Calculated properties

With r2SCAN with HSE06 band edges, we obtain for Hf-site Nb (Nb_{Hf}) in magnesium hafnium nitride (MgHfN2) (I41/amd, tetragonal) (remark: further charges may be stable) a donor level (+/0) above Ev of 1.78 eV and a donor level (+/0) below Ec of 0.00 eV.

With r2SCAN with HSE06 band edges, we obtain for Al-site Si (Si_{Al}) in BaAl2(P2O7)2 (P-1, triclinic) (in the growth regime where the defect forms most readily) a formation energy with the Fermi level at midgap of 0.78 eV.

Calculations on W-site Re (Re_{W}) in zinc tungsten oxide (Zn2WO4) (C2/c, monoclinic) with r2SCAN with HSE06 band edges yield a donor level (+/0) above Ev of 0.50 eV, an acceptor level (0/-) above Ev of 0.90 eV, an acceptor level (0/-) below Ec of 0.97 eV and a double acceptor level (-/2-) below Ec of 0.37 eV.

Calculations on strontium rhodium iridium boride (Sr2Rh3Ir2B4) (Fmmm, orthorhombic) with DFT-r2SCAN yield a principal EFG component Vzz at the Ir site of 32.0 ×10²¹ V/m² and an EFG asymmetry parameter η at the Ir site of 0.18.